Q: What does r²SCAN give for barium scandium gallium oxide (Ba6Sc2Ga4O15) (P2/c, No. 13)?
A: The density is 5.71 g/cm³, the energy above competing phases is 3 meV/atom and the cohesive energy is 5.63 eV/atom.

Task: estimate the r²SCAN result for barium nickel germanide (BaNiGe2) (Cmcm, No. 63).
Answer: density 6.51 g/cm³, energy above competing phases 98 meV/atom, cohesive energy 4.08 eV/atom and states at Fermi level 0.64 per eV per atom

Q: What does r²SCAN+rVV10 give for SnSb2Te3 (P-3m1, No. 164)?
A: The density is 6.47 g/cm³, the energy above competing phases is 23 meV/atom, the cohesive energy is 2.91 eV/atom and the states at Fermi level is 0.50 per eV per atom.

Q: What does r²SCAN give for V2MoRe intermetallic (Fm-3m, No. 225)?
A: The density is 11.38 g/cm³, the energy above competing phases is -12 meV/atom, the cohesive energy is 5.95 eV/atom and the states at Fermi level is 0.46 per eV per atom.

Task: estimate the r²SCAN result for ordered Ga0.2Al0.8Sb (Imm2, No. 44).
Answer: density 4.45 g/cm³, energy above competing phases 2 meV/atom and cohesive energy 3.25 eV/atom

Q: What does r²SCAN+rVV10 give for Al2S3 (aluminium sulphide) (Imm2, No. 44)?
A: The density is 2.33 g/cm³, the energy above competing phases is 24 meV/atom and the cohesive energy is 4.58 eV/atom.
Experiment gives Al2S3 (P61) a cohesive energy of 4.59 eV per atom (heats of formation). Experiment gives Al2S3 (wurtzite, P63mc) a density of 2.55 g/cm³.

Q: What does r²SCAN give for zirconium niobium carbide (Zr3NbC4) (R-3m, No. 166)?
A: The density is 6.85 g/cm³, the energy above competing phases is 7 meV/atom, the cohesive energy is 7.66 eV/atom and the states at Fermi level is 0.25 per eV per atom.

Q: What does r²SCAN give for barium iron hydride (BaFe2H6) (P6/mmm, No. 191)?
A: The density is 4.56 g/cm³.

Q: What does r²SCAN give for cobalt nickel silicide (CoNi3Si4) (Pm, No. 6)?
A: The density is 6.11 g/cm³, the energy above competing phases is 8 meV/atom, the cohesive energy is 5.14 eV/atom and the states at Fermi level is 0.25 per eV per atom.

Task: estimate the r²SCAN result for Nb5Ge4 (Pnma).
Answer: density 8.32 g/cm³, energy above competing phases 49 meV/atom, cohesive energy 5.75 eV/atom and states at Fermi level 0.57 per eV per atom

Task: estimate the r²SCAN result for TiW3 (Immm).
Answer: density 15.71 g/cm³, energy above competing phases 23 meV/atom, cohesive energy 7.20 eV/atom and states at Fermi level 0.74 per eV per atom

Q: What does r²SCAN+rVV10 give for SrRaNI (R-3m, No. 166)?
A: The density is 6.28 g/cm³, the energy above competing phases is 17 meV/atom and the cohesive energy is 3.69 eV/atom.

Task: estimate the r²SCAN result for Ni7Pd3 intermetallic (C2/m, No. 12).
Answer: density 10.11 g/cm³, energy above competing phases 47 meV/atom, cohesive energy 4.45 eV/atom and states at Fermi level 1.15 per eV per atom

Q: What does r²SCAN give for double perovskite NbScBa2O6 (Fm-3m, No. 225)?
A: The density is 6.04 g/cm³, the energy above competing phases is -88 meV/atom and the cohesive energy is 6.58 eV/atom.

Task: estimate the r²SCAN+rVV10 result for rhombohedral antimony tritelluride (R-3m, No. 166).
Answer: density 6.33 g/cm³, energy above competing phases -36 meV/atom and cohesive energy 2.75 eV/atom
Measurements on Sb2Te3 (R-3m) find a density of 6.5 g/cm³ (rhombohedral) and a cohesive energy of 2.53 eV per atom (heats of formation).

Q: What does r²SCAN give for VW3 (Fm-3m)?
A: The density is 16.44 g/cm³, the energy above competing phases is -2 meV/atom, the cohesive energy is 7.24 eV/atom and the states at Fermi level is 0.39 per eV per atom.

Task: estimate the r²SCAN+rVV10 result for Bi2S6O21 (P-1).
Answer: density 4.16 g/cm³, energy above competing phases -39 meV/atom and cohesive energy 4.29 eV/atom

Task: estimate the r²SCAN result for ThSc2 intermetallic (R-3m, No. 166).
Answer: density 6.56 g/cm³, energy above competing phases 33 meV/atom, cohesive energy 4.62 eV/atom and states at Fermi level 1.35 per eV per atom

Q: What does r²SCAN give for Sc2Ba9Si6O24 (R-3, No. 148)?
A: The density is 5.03 g/cm³, the energy above competing phases is -4 meV/atom and the cohesive energy is 6.32 eV/atom.

Task: estimate the r²SCAN result for niobium nickel selenide (NbNi2Se3) (P21/m, No. 11).
Answer: density 6.14 g/cm³, energy above competing phases 2 meV/atom, cohesive energy 4.52 eV/atom and states at Fermi level 0.60 per eV per atom

Q: What does r²SCAN give for lead hafnium zirconium oxide (Pb2HfZrO6) (R3, No. 146)?
A: The density is 8.99 g/cm³ and the cohesive energy is 6.21 eV/atom.

Task: estimate the r²SCAN result for strontium bismuth oxide (SrBi2O4) (C2/m, No. 12).
Answer: density 7.11 g/cm³ and cohesive energy 4.39 eV/atom
In experiments on it, the density is 7.392 g/cm³ (from XRD lattice parameters).

Task: estimate the r²SCAN result for Pd5In2Al intermetallic (Pbam, No. 55).
Answer: density 10.28 g/cm³, energy above competing phases 4 meV/atom, cohesive energy 4.28 eV/atom and states at Fermi level 0.35 per eV per atom

Q: What does r²SCAN+rVV10 give for InSb3Se6 (P21/m)?
A: The density is 5.67 g/cm³, the energy above competing phases is 32 meV/atom and the cohesive energy is 3.08 eV/atom.

Task: estimate the r²SCAN result for lanthanum cobalt copper carbide (LaCo3CuC) (P6/mmm, No. 191).
Answer: density 8.57 g/cm³, energy above competing phases 125 meV/atom, cohesive energy 4.96 eV/atom and states at Fermi level 0.31 per eV per atom

Q: What does r²SCAN give for hafnium cobalt germanide (HfCoGe2) (Pbam, No. 55)?
A: The density is 10.52 g/cm³, the energy above competing phases is 37 meV/atom, the cohesive energy is 5.15 eV/atom and the states at Fermi level is 0.45 per eV per atom.

Task: estimate the r²SCAN result for Sc4NiAu3 intermetallic (P4/mmm, No. 123).
Answer: density 9.34 g/cm³, energy above competing phases 17 meV/atom, cohesive energy 4.63 eV/atom and states at Fermi level 0.63 per eV per atom

Q: What does r²SCAN give for strontium platinum oxide (Sr2PtO3) (Immm, No. 71)?
A: The density is 7.59 g/cm³, the energy above competing phases is 22 meV/atom and the cohesive energy is 5.23 eV/atom.

Q: What does HSE give for MnAg2SiSe4 (Pmn21, No. 31)?
A: The density is 5.06 g/cm³ and the energy above competing phases is 0 meV/atom.

Task: estimate the r²SCAN result for BaSbO3 (Fm-3m, No. 225).
Answer: density 6.68 g/cm³, energy above competing phases 70 meV/atom and cohesive energy 4.82 eV/atom

Task: estimate the r²SCAN result for Li2MnH4 (Cmmm).
Answer: density 1.78 g/cm³, energy above competing phases 47 meV/atom and cohesive energy 2.49 eV/atom

Q: What does r²SCAN give for MgPd8 (I4/mmm)?
A: The density is 10.78 g/cm³, the energy above competing phases is 4 meV/atom, the cohesive energy is 4.06 eV/atom and the states at Fermi level is 1.35 per eV per atom.